Q: What does Stillinger-Weber (force field) give for ordered Cd0.2Zn0.8Te [Imm2]?
A: The bulk modulus is 51 GPa.

Q: What does DFT-HSE06 give for CoNbVO6 [P1]?
A: The net magnetic moment is 0.3 μB/atom.

Q: What does HSE06+D3 give for Mo2SSe2Te [Pm] (+2% biaxial strain in the (001) plane)?
A: The calculated band gap is 1.1 eV.

Task: estimate the DFT-HSE06 result for BaCdLa2O5 [Immm] (on the lattice of BaMgLa2O5).
Answer: calculated band gap 2.6 eV

Q: What does MACE-MPA-0 (machine-learned potential) give for Ag6TeO6 [R-3]?
A: The shear modulus (Hill average) is 13.86 GPa, the Young's modulus (Hill average) is 38.14 GPa, the elastic constant C11 is 81.23 GPa, the elastic constant C12 is 40.76 GPa, the elastic constant C13 is 44.25 GPa and the elastic constant C33 is 52.87 GPa.

Q: What does DFT-PBEsol give for Ga2Al5As2Sb5 [R3m]?
A: The elastic constant C33 is 113.0 GPa, the elastic constant C44 is 27.99 GPa, the Poisson's ratio (Hill average) is 0.265, the Vickers hardness (empirical estimate) is 4.813 GPa, the longitudinal speed of sound in a polycrystal is 4.698 km/s and the transverse speed of sound in a polycrystal is 2.657 km/s.

Task: estimate the DFT-PBEsol result for Fe2CoIr6 [P-31m] (+4.5% biaxial strain in the (0001) plane).
Answer: strain normal to the (0001) plane -2.340 %

Q: What does DFT-r2SCAN give for Zr2Ru [P-3m1] (on the lattice of Ta2Ru) (remark: without LO-TO splitting)?
A: The highest zone-center phonon frequency is 241 cm-1.

Q: What does DFT-r2SCAN give for LaTi2Si2C [P4/mmm]?
A: The elastic constant C33 is 235.7 GPa, the elastic constant C44 is 91.81 GPa, the Poisson's ratio (Hill average) is 0.209, the longitudinal speed of sound in a polycrystal is 7.319 km/s, the transverse speed of sound in a polycrystal is 4.438 km/s and the elastic Debye temperature is 568.1 K.

Task: estimate the r²SCAN+rVV10 result for Na2LaO6I [R-3] (+1% biaxial strain in the (11-20) plane).
Answer: volume 14 Å³/atom

Q: What does DFT-r2SCAN give for BaCaTe2 [R3m]?
A: The formation energy is -1.9 eV/atom.

Task: estimate the DFT-r2SCAN result for ordered In0.8Ga0.2Sb [Imm2] (-2.4% biaxial strain in the (001) plane).
Answer: lowest optical phonon at the zone centre (negative if imaginary) 34.91 cm⁻¹